Crystal  Symmetry  Case  Functional  V/N [Å³/atom]
trigonal CaZn5O6  P31m  -  GGA-PBEsol  12.5
MgHg2Zn2S5  Imm2  -  HSE06 hybrid DFT  22.8
trigonal InAl2PAs2  P3m1  -1% [0001] uniaxial strain  r2SCAN meta-GGA  23.6
rhombohedral NaGdSe2  R-3m  -1.6% equibiaxial strain in (0001)  HSE06 hybrid DFT  25.8
Ga2Al2N3P  Cmm2  +0.5% biaxial strain in the (001) plane  GGA-PBEsol  13.0
orthorhombic CsBrF2  Pnnm  +1.5% equibiaxial strain in (010)  GGA-PBEsol  27.8
trigonal Ga2AlP2As  P3m1  +1.2% equibiaxial strain in (0001)  r2SCAN meta-GGA  21.5
monoclinic CuAl2Se3I  Cm  -  SevenNet-0 (machine-learned potential)  25.9